crystal & space group & system & functional & remark & result \\
\hline
HfO2 & Pca21 & vacancy of Hf, charge -1, spin 1/2, about C1 symmetry, nucleus: O with 1 O at 1.32 Å and 1 Hf at 2.40 Å, part of the defect and with the most spin & HSE06 & the state is in doubt; the electron may be partly the host's own & spin-up minus spin-down p occupation in the atom's PAW sphere 0.514 electrons \\
gas-phase dissociation SeH(iPr) → Se(iPr) + H & - & - & B2GP-PLYP-D3(BJ)//ωB97X-D3(BJ) & not checked against measurements & D_0 3.13 eV \\
solid Er(phen)(acac)3 & - & molecular crystal, space group P21/c, 4 formula units per primitive cell & r²SCAN-D4//rev-vdW-DF2 & the same calculation in rev-vdW-DF2 missed its lab check on differences between like compounds & static energy of sublimation ΔE$_{sub}$, phonons and molecular vibrations excluded 182.9 kJ mol⁻¹; enthalpy of sublimation at 298 K, estimated as the static sublimation energy minus 2RT 178.0 kJ mol⁻¹; change in D4 dispersion energy on sublimation (static, gas minus crystal) 103.5 kJ mol⁻¹ \\
CO adspecies on the Si termination of CoSi$_2$(111) & - & - & rev-vdW-DF2 & - & vibrational zero-point energy change accompanying adsorption 0.08 eV; net Bader charge of the adsorbate -0.30 e; ΔΦ upon adsorption (1 adsorbate per 1.12 nm²) 0.10 eV; upper end of the adsorbate's harmonic vibrational spectrum 1951 cm⁻¹ \\
*SiBr$_2$I → *SiBrI + *Br on Mo$_5$Si$_3$(110) (Si-terminated) & - & - & harmonic transition-state theory on r²SCAN+rVV10//rev-vdW-DF2 & the same calculation in rev-vdW-DF2 missed its lab check on barriers; the saddle has no imaginary mode on a rigid slab & log10 of the rate constant of the forward reaction in s⁻¹ at 200 °C 9.8; log10 of the rate constant of the forward reaction in s⁻¹ at 300 °C 10.3; log10 of the rate constant of the forward reaction in s⁻¹ at 400 °C 10.6; log10 of the reverse rate constant in s⁻¹ at 300 °C, per site at unit coverages 0.5 \\
TiGe2 & Fddd & stacking fault on (001), with a shift of 1/4[110], axes b < a < c & r²SCAN & this method missed its lab check & planar fault energy 197 mJ/m² \\
V_O+2F near the interface of a-SiO$_2$ on a-InGaZnO$_4$ (model 2) & - & 3.2 Å into the amorphous InGaZnO4 from interface 1 & HSE06 & one site in one model & total spin moment in charge state 0 0.00 Bohr magnetons \\
gaseous SnCl3(OiPr) & - & name: trichloro(isopropoxo)tin & ωB97M-V without VV10//ωB97X-D3(BJ) & not checked against measurements & mean static electronic polarisability 17.9 Å3 \\
amorphous In-Ga-Zn oxide (In:Ga:Zn = 3:1:1) & - & O atom (bonded to 2 In, 1 Ga and 1 Zn; 3.93 Å from the defect) at interstitial H (charge -1; as H on metal; nearest metals In at 1.8 Å, In at 2.2 Å, Ga at 2.9 Å, In at 3.0 Å and Zn at 3.7 Å) & r²SCAN & not checked against measurements; a learned potential made the glass; usually not the lowest form at this charge; includes a lasting rearrangement of the glass; without the cell's charged background, about 0.2 eV higher per unit of positive charge; with the core hole its sign may differ & initial-state O 1s binding energy relative to the average for oxygen in the defect-free film 0.72 eV; initial-state O 1s core-level binding energy shift relative to the same atom in the defect-free structure 0.08 eV \\
Hf(N(CH$_3$)$_2$)(NH$_3$)* → Hf(NH$_3$)* + N(CH$_3$)$_2$* on HfN(100) (mixed Hf/N termination) & - & - & optB88-vdW//rev-vdW-DF2 & the same calculation in rev-vdW-DF2 missed its lab check; the program warned about an electronic state & E$_{TS}$ − E$_{IS}$, with the adsorbed reactant as initial state 1.29 eV \\
gas-phase ion-pair formation e⁻ + Nb(NtBu)Cl3 → Nb(NtBu)Cl2⁺ + Cl⁻ + e⁻ & - & - & r²SCAN-D4//ωB97X-D3(BJ) & not checked against measurements & thermochemical threshold at 0 K 8.58 eV \\
gas-phase reaction Rh(C2H4)2Cp → Rh(C2H4)2 + Cp & - & - & PBE0-D3(BJ) & not checked against measurements & enthalpy change for the reaction at 298 K 330.2 kJ mol⁻¹; entropy change of the reaction at 298 K and 1 bar 197 J/(mol K) \\
intralayer interstitial O_i in unsupported monolayer BiOCl & - & - & rev-vdW-DF2 & the same atoms are lower as another defect; not checked against measurements & formation energy of the neutral defect relative to gas-phase O$_2$ 1.99 eV \\
the gas-phase ion-pair formation e⁻ + WCl5(NHMe2) → WCl4(NHMe2)⁺ + Cl⁻ + e⁻ & - & - & PBE0-D3(BJ)//ωB97X-D3(BJ) & not checked against measurements & thermochemical threshold at 0 K 6.60 eV \\
reaction Ta(N(CH3)2)5(NH3)* → Ta(N(CH3)2)5* + NH3* on N-terminated ε-TaN(10-11) & - & - & RPBE//rev-vdW-DF2 & this method puts whole depositions too far uphill & reaction energy at infinite separation of the adsorbed species -2.49 eV \\
nitrogen substituting for oxygen in amorphous indium gallium zinc oxide (In:Ga:Zn = 5:1:3) & - & at an O site originally bonded to Zn at 1.91 Å, Zn at 1.98 Å, In at 2.16 Å, In at 2.23 Å, Fermi level at the conduction band minimum, against ½N2 and ½O2 & r²SCAN & a learned potential made the glass; not checked against measurements, and a related check on crystals missed; a single hole may be bound too weakly; one site in one model & defect formation energy E^f[X^q] for q = 0 4.68 eV \\
the reaction Ti(NH2)(Cp)* → TiCp(NH)* + H* on N/Ti-terminated TiN(100) & - & - & optB88-vdW//rev-vdW-DF2 & the same calculation in rev-vdW-DF2 missed its lab check & E$_{TS}$ − E$_{IS}$, with the adsorbed reactant as initial state 1.12 eV \\
In-Zn-O in the amorphous phase (In:Zn at. ratio 5:1) & - & O atom (bonded to 3 In and 1 Zn at 2.04 to 2.24 Å), defect-free, quenched sample 1 & LAK on r²SCAN geometries & such values missed their lab check; a learned potential made the glass & ¹⁷O C_Q -2.62 MHz \\
interstitial H2O (molecular or as 2 OH) in amorphous InGaZnO$_4$ quenched at 3 K/ps & - & - & r²SCAN & a learned potential made the glass; not checked against measurements, and a related check on crystals missed & standard deviation over sites beside voids of the energy as two hydroxyls less that as the whole molecule 0.42 eV \\
a free-standing (100) film of 8 cation layers cut from cubic (Fm-3m) ZrO2 & - & bare, held to its symmetry & r²SCAN+rVV10 & the same calculation in HSE06 missed its lab check; keeps its phase only while its symmetry is held; the k-mesh can miss a band edge & depth of the bulk valence band maximum below the average of the two surface vacuum levels 7.91 eV \\
silicon (100)-(2×1) surface in which every dimer carries one OH group and one hydrogen atom (OH always on the same side of the row) & - & reaction O-H* + MoO2Cl2 → O-MoOCl2(OH)*, 1.18 nm² cell & HSE06-D3(BJ)//r²SCAN+rVV10 & not checked against measurements & reaction energy from the separated reactants to the adsorbed products -0.97 eV \\
4H-SiC & - & W$_{i}$, net spin 1 μB at charge +1 and 0 μB at charge 0 & HISS & such values missed their lab check & vertical photoluminescence energy for electron capture at charge +1 0.83 eV; E$_{abs}$ for electron photoemission to the conduction band from q = 0 (vertical) 1.75 eV; vertical PL energy, valence band hole captured by the defect at q = 0 1.93 eV; Franck-Condon photoionization energy for hole release from charge +1 2.86 eV \\
180° domain wall on the (21-30) plane in wurtzite ZnO & - & an IDB* with a kink every 2½ cells, whose step moves those kinks, at -1% biaxial strain across the polar axis & HSE06 on r²SCAN+rVV10 geometries & not checked against measurements & domain wall formation energy per unit area 172.7 mJ/m²; activation energy per unit area for moving the entire domain wall one step 98.4 mJ/m² \\
hydroxylated α-cristobalite SiO$_2$(101) (4.9 OH/nm², single silanols) & - & etch step (*O)2ZrF2 + HCl(g) → (*O)ZrClF2···*OH (HCl adding across the Zr-O back bond; once the site has reacted with 1 HF; Zr in place of the reacting Si atom; the site also has a dative bond to *OH), 1.63 nm² cell & r²SCAN+rVV10 & this method missed its lab check on barriers & reaction barrier measured from the adsorbed initial state 0.19 eV; ΔE‡ measured from the separated reactants -0.27 eV; reverse barrier 0.33 eV; overall energy barrier (largest rise from any state to a later one) 0.19 eV \\
electron-induced heterolytic cleavage GaCl$_2$I → GaCl$_2$⁺ + I⁻ in the gas phase & - & - & r²SCAN-D4//ωB97X-D3(BJ) & not checked against measurements & thermochemical threshold at 0 K 8.14 eV \\
CO on the fluorinated anatase TiO$_2$(101) surface, terminal F 5.2 nm⁻², bridging F 5.2 nm⁻² & - & coverage 0.86 per nm², intact & RPBE-D3//r²SCAN+rVV10 & not checked against measurements & adsorption energy (negative if bound) -0.14 eV \\
Ta & Im-3m, cubic & P$_{i}$ & RPBE & not checked against measurements & ΔE$_f$ relative to the most stable P site 0.50 eV \\
normal Ga-O bond near the interface of a-Al$_2$O$_3$ on a-InGaZnO$_4$ & - & 2.3 Å into the amorphous InGaZnO4 from interface 1, total charge 0, reaction: among the atoms of Ga-O + H2, a step that breaks Ga-O, In-O, In-O, In-O, Zn-O, Zn-O, Zn-O, O-Al and H-H and forms In-O, In-O, Zn-O, Zn-H, Zn-O, O-H and O-Al & RPBE + transition-state theory with a kT/h prefactor & one path at one site in one model; a more direct path may be much lower; may include a change elsewhere in the stack; not checked against measurements & log10 of the zero-point-energy-corrected forward reaction frequency in Hz (s⁻¹) at 125 °C 0.2; log10 of the zero-point-energy-corrected forward reaction frequency in Hz (s⁻¹) at 400 °C 5.6 \\
isolated neutral Ir–Tl atom pair & - & lowest electronic state found, spin-unrestricted & scalar-relativistic MP2 & unlike r2SCAN's & net number of unpaired spins at a separation of 0.45 Å 2 \\
Al at Zr's lattice site in an m-ZrO$_2$(010) stack between TiN(001) electrodes, excess O 5.5 nm⁻² & - & 3.4 Å from the electrode's outer plane at interface 1, in the monoclinic ZrO2, at a site bonded to 7 O, 9.2×10¹³ per cm² & LAK & one site in one model; the defect moves or rebonds away from this site; includes a wider rearrangement of the stack; not checked against measurements & E^f with the electron chemical potential at the electrode Fermi level, referred to elemental fcc Al and hcp Zr 1.78 eV \\
Ba$_3$Ga$_2$Al$_3$ & P6$_3$/mmc, hexagonal & r2SCAN structure & r²SCAN + spin-orbit coupling + Boltzmann transport with a constant mean free path & the same calculation in r2SCAN missed its lab check & apparent carrier concentration from the magnitude of the mean Hall coefficient at 295 K 0.687 ×10²² cm⁻³; Hall mobility per nm of mean free path at 295 K 2.91 cm²/Vs \\
gaseous BH2(NH2) & - & - & PBE0-D3(BJ) & - & permanent dipole moment 1.91 D; highest occupied molecular orbital (HOMO) energy -8.71 eV; computed energy difference between the LUMO and the HOMO 8.51 eV; zero-point vibrational correction 126.3 kJ mol⁻¹; absolute entropy at 298 K (standard state) 228 J/(mol K); harmonic vibrational frequency of the most intense IR band 624 cm⁻¹ \\